Simulation summary

According to LAK, H2FeSO5 in C2/c (remark: doubtful) has a computed widest DOS gap near the Fermi level EF of 1.385 eV.